Calculated properties

formula	space group	case	theory	remark	result
monoclinic BeGeAsP(010) slab	Cc, #9	BeP termination above GeAs, from the bulk band edges	HSE	-	conduction band minimum below the vacuum level 4.17 eV
wurtzite gallium nitride	P63mc, #186	hydrogen interstitial complexed with a substitutional indium impurity at the gallium site (H_{i}–In_{Ga})	r²SCAN	-	charge-state transition level (-/+) referenced to the VBM 2.21 eV
orthorhombic CaMgGe	Pnma, #62	magnesium-on-calcium antisite defect (Mg_{Ca}), at the defect's most favorable μ limit	r2SCAN with HSE06 band edges	-	ΔHf (EF = E_VBM + Eg/2) 0.31 eV
tetragonal Co4Pt(121) slab	I4/m, #87	Co4Pt termination above Co4Pt	r²SCAN	-	displacement of surface cobalt atoms away from the middle of the slab -0.09 Å; displacement of surface platinum atoms away from the middle of the slab 0.06 Å
monoclinic CaYAuTe3(10-1) slab	P21/m, #11	Ca termination above Te	r2SCAN+rVV10	-	direction-averaged surface stress (tensile positive) -0.5 N/m
clinopyroxene ZnSiO3	C2/c	Si on Zn's site, site 4e at 0 0.77 0.25	r2SCAN with HSE06 band edges	further charges may be stable	no. of unpaired electrons for defect charge +2 0.00; no. of unpaired electrons for defect charge +1 1; no. of unpaired electrons for defect charge 0 0.00
orthorhombic nickel diselenide(010) slab	-	Se termination above Ni	r²SCAN	-	displacement of surface selenium atoms away from the middle of the slab -0.01 Å
monoclinic Fr2ZrW3O12	C2, #5	-	r2SCAN+U	-	E_hull 0.0 meV atom⁻¹; density 7.32 g/cm3
monoclinic Ag2HgSiTe2Se2(100) slab	C2, #5	Ag termination above Te, from the bulk band edges	r2SCAN+rVV10	-	conduction band minimum below the vacuum level 4.37 eV
orthorhombic ordered Ga0.2Al0.8Sb	Imm2, #44	vacant gallium site (Va_{Ga})	HSE	further charges may be stable	charge-state transition level (2-/-) referenced to the VBM 0.76 eV; charge-state transition level (2-/-) under the CBM 0.84 eV; charge-state transition level (3-/2-) referenced to the VBM 1.00 eV; charge-state transition level (3-/2-) under the CBM 0.60 eV
cubic scandium oxide	Ia-3, #206	substitutional nitrogen impurity at the oxygen site complexed with a substitutional magnesium impurity at the scandium site (N_{O}–Mg_{Sc})	PBE0	-	charge-state transition level (2+/3+) referenced to the VBM 1.61 eV; charge-state transition level (+/2+) referenced to the VBM 2.55 eV; charge-state transition level (0/+) referenced to the VBM 2.59 eV; acceptor ionization energy (-/0) 2.65 eV; charge-state transition level (2-/-) referenced to the VBM 3.23 eV
orthorhombic iridium disulfide (IrS2)	Pnma, #62	substitutional nitrogen impurity at the sulfur site (N_{S}), 4c site (0.26, 0.25, 0.68), most favorable growth conditions for this defect	r2SCAN with HSE06 band edges	-	ΔHf (EF = E_VBM + Eg/2) 2.85 eV
Ta3BGa	P4/mbm, #127	randomly substituted solid solution	r²SCAN	-	V/N 14.5 Å3/atom
monoclinic Mg3Se2S	Cc, #9	substitutional nitrogen impurity at the sulfur site (N_{S})	r2SCAN+rVV10 with HSE06 band edges	further charges may be stable	zero-phonon transition energy for electron capture by the q = 0 defect 2.62 eV; reorganization energy for electron capture by the q = 0 defect 0.59 eV; average phonon energy for electron capture in charge state 0 42 meV; HR factor S, lower limit (e⁻ capture, charge state 0) 14.0; classical barrier for nonradiative electron capture in the 0 charge state 1.76 eV; peak photon energy emitted if electron capture by the 0 charge state is radiative 2.04 eV
Mo	Im-3m	dilute Sr solute	r²SCAN	it replaces Mo	solution energy E_sol (elemental solute reference) 4.81 eV; ΔH_sol at saturation 4.81 eV; solute-induced volume change 9.0 Å³ per solute atom; E_bind of the solute with its most strongly bound neighboring vacancy 1.36 eV
CuAu-I-type platinum manganese(100) slab	-	Mn termination above Pt	r²SCAN	-	work function 3.03 eV